Calculations on an O atom (bonded to 1 In and 3 Zn; 3.85 Å from the defect) at interstitial H (charge +1; as a hydroxyl; nearest metals Ga at 2.4 Å, Ga at 2.5 Å, In at 2.7 Å, Ga at 2.8 Å and In at 3.5 Å) in low-density non-crystalline InGaZnO4 (mass density 5.53 g/cm³) with r2SCAN meta-GGA (remark: such values missed their lab check; a learned potential made the glass) yield a C_Q(¹⁷O) of -2.37 MHz and an EFG asymmetry parameter η of 0.74.

With DFT-LDA, we obtain for wurtzite Ga0.75Sc0.25N with In on 16.7% of the cation sites (stress-free, one quasi-random Ga28Sc12In8N48 cell) (remark: the same calculation in r2SCAN+rVV10 missed its lab check) a high-frequency dielectric constant perpendicular to the c axis of 6.28 and a high-frequency relative permittivity ε_∞ along c of 6.51.

Calculations on the reaction SiH3Cl(g) → SiH2Cl* + H* (dissociative adsorption) at the two atoms of one dimer (bare Si and bare Si) on otherwise Cl-covered Si(001)-2×1 (2.36 nm² cell) with rev-vdW-DF2//r2SCAN+rVV10 (remark: not checked against measurements) yield an energy change on reactant adsorption (adsorbed minus separated) of -0.65 eV and an E(product) − E(separated reactants) of -2.27 eV.

Calculations on an In atom (bonded to 5 O; 3.90 Å from the defect) at an O vacancy (charge +2; the missing O was bonded to 3 In and 1 Zn; nearest metals In at 2.4 Å, In at 2.6 Å, Zn at 2.6 Å, In at 2.7 Å and In at 3.3 Å) in amorphous In-Ga-Zn oxide (In:Ga:Zn = 4:1:1) with r2SCAN meta-GGA (remark: not checked against measurements; a learned potential made the glass; without the cell's charged background, about 0.2 eV higher per unit of positive charge; with the core hole its sign may differ) yield an initial-state In 1s core-level shift (CLS) from the mean In binding energy in the defect-free film of 0.24 eV and an In 1s binding energy shift without final-state effects, relative to the same atom in the absence of the defect of -0.08 eV.

Calculations on N at the Σ7 (0001) twist grain boundary in hcp Ru (interstitial, 0.75 solute atoms per nm²) with PBEsol + Landauer transport (remark: the same calculation in r2SCAN missed its lab check on pure metals' clean boundaries; the solute changed the boundary's structure; may not be converged) yield an increase in resistance-area product over the clean boundary of -0.026 fΩ m², a specific resistance of 0.599 fΩ m², a mean reflection coefficient for electrons of 50.1 % and a G/A (Landauer) of 0.8361 ×10¹⁵ S/m².

With r2SCAN on r2SCAN+rVV10 geometries, we obtain for a surface N atom (bonded to 3 Si; 2.0 Å below the adsorbate-free surface's top heavy atom; N-Si 1.73 to 1.77 Å) beside reacted HfCl4 (split into Cl2Hf (on N and Si) and 2 × Cl (on Si)) on bare β-Si3N4(10-10) (coverage 0.76 per nm²) (remark: other products may be lower) a ground-state QTAIM charge of N of -2.30 e and a N Bader charge (core-hole state, incl. hole charge) of -1.72 e.

Calculations on Zr-site Ti in monoclinic zirconium(IV) oxide (charge 0, atom: O with 1 Ti at 1.88 Å and 2 Zr at 2.14 to 2.21 Å, 1.9 Å from the defect) with r2SCAN meta-GGA yield an O Bader charge q (ground state) of -1.22 e and a Bader charge difference Δq of O (defective minus pristine crystal) of 0.08 e.

With ωB97M-V//ωB97X-D3(BJ), we obtain for the reactant complex of the gas-phase protolysis Pt(CH3)2(cod) + HCl → Pt(CH3)(cod)Cl + CH4 (singlet; cod: 1,5-cyclooctadiene) (remark: not checked against measurements) an enthalpy at 298 K with respect to the infinitely separated reactants of -27.2 kJ/mol.

Calculations on Mo(CO)6 adsorbed on a full inhibitor layer of benzotriazole (bound by benzotriazole → C6H5N3*; 2.0 per nm²) on clean Mo(110) surface (1.54 nm² cell) with optB88-vdW//r2SCAN+rVV10 (remark: not checked against measurements) yield an adsorption energy for molecular (undissociated) adsorption, negative if favourable of -0.70 eV.

Calculations on the gas-phase oxidative addition PtCl2(CO) + CH3CH2I → Pt(C2H5)Cl2I(CO) with ωB97X-D3(BJ) yield a Hirshfeld charge on Pt in the product of 0.46 e.

With optB88-vdW on rev-vdW-DF2 geometries, we obtain for an ordered monolayer of the thiol C4H10S (R-SH → RS* + ½ H2, R = butyl) on bare Cu(111) surface (3.64 molecules per nm², 1 per cell) (remark: not checked against measurements; noisy by about 0.05 eV) a substrate work function before coating of 5.08 eV.

Calculations on SiH4 adsorbed on α-quartz SiO2(0001) with 9.7 F per nm² (coverage 0.70 per nm², intact) with RPA@PBEsol//r2SCAN+rVV10 (remark: not checked against measurements) yield an adsorption energy, defined as E(adsorbate/surface) − E(surface) − E(free adsorbate) of -0.10 eV.

With scalar-relativistic ωB97M-V, we obtain for the isolated neutral B–Si diatomic system (lowest electronic state found, head-on collision, by centre-of-mass energy) (remark: not checked against measurements) a minimum approach distance at an energy of 1 eV of 1.415 Å, a minimum approach distance at an energy of 3 eV of 1.340 Å, a minimum approach distance at an energy of 10 eV of 1.177 Å, a minimum approach distance at an energy of 30 eV of 0.933 Å, a minimum approach distance at an energy of 100 eV of 0.647 Å and a minimum approach distance at an energy of 300 eV of 0.4469 Å.

With RPA on r2SCAN's orbitals, we obtain for an interstitial Cu atom in a-SiC:H with 42% H (charge +1, mean over cells) (remark: not checked against measurements; the glass is a bond-switching model; from 1 of 3 cells) a shift relative to r2SCAN in the migration barrier over 10 Å from the lowest site of -0.10 eV.

Calculations on the gas-phase reaction TiCl4 → TiCl3 + Cl with PBE0-D3(BJ) yield a bond dissociation enthalpy at 298 K of 369.1 kJ/mol and a ΔS of reaction at T = 298 K and p = 1 bar of 148 J/(mol K).

Calculations on an O atom (bonded to 1 In and 2 Ga at 1.85 to 2.17 Å) in amorphous In-Ga-Zn oxide (In:Ga:Zn = 1:3:2) (defect-free, quenched sample 1) with LAK on r2SCAN geometries (remark: such values missed their lab check; a learned potential made the glass) yield a C_Q(¹⁷O) of 4.80 MHz.

With DFT-LDA, we obtain for layered hexagonal (held flat) AlN with Yb on 4.17% of the cation sites (stress-free, one quasi-random Al46Yb2N48 cell) (remark: not checked against measurements) a relative energy with respect to the wurtzite phase of 175.9 meV per formula unit.

Calculations on the Au interstitial in monoclinic hafnium(IV) oxide (charge +3, atom: Au with 4 O at 1.98 to 1.99 Å and 2 Hf at 2.64 Å, part of the defect) with r2SCAN meta-GGA yield an Au Bader charge q (ground state) of 0.98 e.

With RPBE on rescaled r2SCAN geometries, we obtain for a free-standing 0.62 nm thick (110) film of CoSi [P213] (12 atomic layers, both faces Si-terminated and cut 0.58 Å above the next Co/Si layer) (remark: not checked against measurements) an energy per atom relative to the bulk crystal at 0 K of 0.395 eV atom⁻¹ and an excess energy normalized by the nominal surface area at 0 K of 1.80 J m⁻².

With ωB97M-V//ωB97X-D3(BJ), we obtain for the gas-phase silylation Rh(EtCp)(CO)2 + SiH4 → Rh(SiH3)(CO)2 + EtCpH (EtCpH: 1-ethylcyclopentadiene) (remark: not checked against measurements; part of the path wasn't followed, so the barrier may be higher) an enthalpy barrier at 298 K with respect to the free reactants on the singlet potential energy surface of 141.0 kJ/mol.

With rev-vdW-DF2, we obtain for the reaction Zr(CH3)* → Zr(CH2)* + H* on Si-terminated ZrSi2(021) (axes c < a < b) (remark: this method missed its lab check; the barrier may be too low, as DFT didn't follow the whole path) an E_a from the adsorbed reactant of 1.01 eV.

Calculations on an O vacancy occupied by a single H atom in amorphous In-Ga-Zn-O (In:Ga:Zn = 2:1:3) (mean over sites, Fermi level at the conduction band minimum, against ½O2 and ½H2) with HSE06 hybrid DFT (remark: a learned potential made the glass; not checked against measurements) yield a formation energy in charge state +1 of 2.87 eV.

Calculations on missing O atom with H added, near the boundary of amorphous Al2O3 on amorphous SiO2 (0.6 Å into the amorphous Al2O3 from interface 1) with HISS (remark: one site in one model; shallow levels aren't counted; the passivant doesn't stay bonded at the defect; includes a wider rearrangement of the stack; its depth differs with its charge) yield a most stable defect charge state with the Fermi energy at the amorphous Al2O3 valence-band edge of 3 e and a stable charge q with the Fermi energy at the amorphous Al2O3 conduction-band edge of -1 e.

Calculations on the reaction MoI4* + Si* → MoI3* + SiI* on Si-terminated hexagonal MoSi2(10-11) with harmonic transition-state theory on optB88-vdW//rev-vdW-DF2 (remark: the same calculation in rev-vdW-DF2 missed its lab check on barriers; the surface itself rearranges; a lower path, on which other bonds change too, may exist) yield a base-10 logarithm of the per-site forward rate constant in s⁻¹ at 200 °C and unit coverages of 5.3, a base-10 logarithm of the per-site forward rate constant in s⁻¹ at 300 °C and unit coverages of 6.6, a base-10 logarithm of the per-site forward rate constant in s⁻¹ at 400 °C and unit coverages of 7.5 and a log10 of the reverse rate constant in s⁻¹ at 300 °C, per site at unit coverages of 3.3.

With r2SCAN-D4//ωB97X-D3(BJ), we obtain for gaseous Sb(NMe2)2 (name: bis(dimethylamido)antimony) (remark: not checked against measurements) a vertical IE of 6.24 eV, a first adiabatic ionization energy of 5.95 eV, an E(neutral) − E(anion) with both at the neutral equilibrium geometry of 0.51 eV, an adiabatic electron affinity (AEA) of 0.99 eV and a vertical electron detachment energy of the anion of 1.25 eV.

Calculations on the N_O defect in a-In-Ga-Zn-O with a cation ratio of In:Ga:Zn = 3:1:1 (at an O site originally bonded to In at 2.06 Å, In at 2.06 Å, In at 2.17 Å) with HSE06 (relaxed in HSE06) (remark: a learned potential made the glass; not checked against measurements, and a related check on crystals missed; the RPA puts such levels lower in energy; one site in one model) yield a transition level ε(+/-) measured down from the CBM of 0.54 eV.

Calculations on scission of surface-bound CCHCCHC into surface-bound CHCCHC and a carbon adatom on Rh(111) with r2SCAN+rVV10//rev-vdW-DF2 (remark: not checked against measurements; the slab's lower magnetic state isn't used) yield a ΔE of reaction with adsorbates at infinite separation of -0.20 eV.

Calculations on cubic aluminium [Fm-3m] (in biaxial tension in (110), equal strains in the plane, free along its normal) with r2SCAN meta-GGA (remark: past the first instability in r2SCAN) yield a tension-positive in-plane direct stress along [001] at the highest stress reached of 13.1 GPa, a normal stress along the in-plane direction transverse to [001] at the highest stress (tensile positive, compressive negative) of 12.2 GPa, a minimum Al–Al distance at maximum stress among atoms that are neighbors in the unstrained crystal of 2.61 Å and a longest Al–Al bond length at peak stress (bonds as defined in the unstrained crystal) of 3.33 Å.

Calculations on a shorted capacitor of wurtzite GaN (0001) between Ni(111) electrodes (8 cation planes thick, fcc Ni strained to fit the film, abrupt single-domain model) with r2SCAN+rVV10 (remark: not checked against measurements) yield an internal electric field along the film normal (positive along the polarization) of 2.9 MV/cm.

Calculations on lone Ir atom on a substrate-free pristine InSe single layer (where it lands, in a periodic sheet of 64 atoms) with r2SCAN+rVV10 yield a top filled electronic level, measured from the vacuum level on the side where the atom sits of -5.49 eV and a LUMO level, with the atom-side vacuum level as zero of -4.56 eV.

Calculations on gaseous MgI(NH2) (name: amidoiodomagnesium) with ωB97M-V//ωB97X-D3(BJ) yield a N 2p contribution to the hole orbital after ionisation without geometry relaxation of 96 % and an RMS radius of the orbital vacated by vertical ionization of 1.3 Å.

Calculations on the reaction Hf* + 4 F* + 3 SiBr4(g) → Hf vacancy + HfFBr3(g) + 3 SiFBr3(g) at a top Hf atom (originally bonded to already come out onto the surface, 6.3 Å from its site, and has 6 F) on fluorinated (-111)-oriented slab of monoclinic HfO2 with 18.3 × 10¹⁴ fluorine atoms per cm² (in a rebuilt form of the surface, 1.31 nm² cell) with RPBE//r2SCAN+rVV10 (remark: r2SCAN+rVV10 missed its lab check on which materials etch; the surface has many rebuilt forms, and lower ones may exist; the surface is metastable, as it has a lower form) yield an overall ΔE per removed atom of 0.36 eV.